CoSbH3 in Cmcm / LDA / density of states within about 0.2 eV of the Fermi level 0.149 states/eV per atom
monoclinic AsNbP3W in Cm, no. 8, -1.2% biaxial strain in the (001) plane / r2SCAN / density of states within about 0.2 eV of the Fermi level 0.356 states/eV per atom
hexagonal C2SiW in P63mc, no. 186, -1.5% uniaxial strain along [0001] / LAK / density of states within about 0.2 eV of the Fermi level 0.427 states/eV per atom
CuBr2 in C2/m, -1.6% biaxial strain in the (001) plane / PBE+D3(BJ) / density of states within about 0.2 eV of the Fermi level 0.648 states/eV per atom / mean Fermi velocity 3.613 10⁵ m/s / energy relative to the unstrained cell 2.326 meV/atom / mean in-plane stress, positive in tension -0.946 GPa
hexagonal ErGa2 in P6/mmm, no. 191, +1% biaxial strain in the (10-10) plane, other dimensions held / PBEsol / density of states within about 0.2 eV of the Fermi level 1.868 states/eV per atom / mean Fermi velocity 1.633 10⁵ m/s / spin polarisation near the Fermi level -74.34 % / largest spin moment on one atom 2.479 μB / energy relative to the unstrained cell 1.933 meV/atom / mean in-plane stress, positive in tension 1.543 GPa
orthorhombic NbO4W in Cmmm, no. 65 / LAK / density of states within about 0.2 eV of the Fermi level 0.455 states/eV per atom
LaNi2Ge2 in I4/mmm / rVV10 / density of states within about 0.2 eV of the Fermi level 0.816 states/eV per atom
tetragonal BiBr6Cs2Cu in P4/mmm, no. 123 / WC (remark: doubtful) / density of states within about 0.2 eV of the Fermi level 0.173 states/eV per atom